formula  space group  system  functional  remark  smallest-magnitude principal value of the ⁸⁹Y hyperfine tensor [MHz]  ⁸⁹Y principal hyperfine coupling constant (intermediate in magnitude) [MHz]  largest-magnitude principal component of A(⁸⁹Y) [MHz]
monoclinic hafnium dioxide  P21/c  Y–H complex (Y(Hf)–H(i)), charge +1, spin 1/2, about C1 symmetry, nucleus: Y with 7 O at 2.16 to 2.39 Å, part of the defect, 2.39 Å from the atom with the most spin  HSE06  the isotropic part lacks core polarization  2.45  2.64  2.79
wurtzite AlN  P63mc  Y on Al's site next to a vacancy of N, charge +2, spin 1/2, about Cs symmetry, nucleus: Y with 4 N at 2.14 to 2.83 Å, part of the defect, 3.16 Å from the atom with the most spin  HSE06  the isotropic part lacks core polarization  -81.8  -82.5  -119
bixbyite yttrium(III) oxide  -  Ca–Si complex (Ca(Y)–Si(Y)), charge -1, spin 1/2, on the Y site with 6 O at a mean 2.28 Å and the Y site with 6 O at a mean 2.28 Å, about C1 symmetry, nucleus: Y with 6 O at 2.20 to 2.66 Å, with the most spin  HSE06  hardly checked against measurements for such a metal; this charge is never the stable one; the orbital term is left out, and may be large; the isotropic part lacks core polarization  -72.9  -74.0  -85.9
A-lanthanum(III) oxide  -  Sr–Y complex (Sr(La)–Y(La)), charge 0, spin 1/2, about C1 symmetry, nucleus: Y with 6 O at 2.21 to 2.47 Å, part of the defect, 2.42 Å from the atom with the most spin  HSE06  a lower, rearranged state exists; the isotropic part lacks core polarization  10.2  10.5  11.3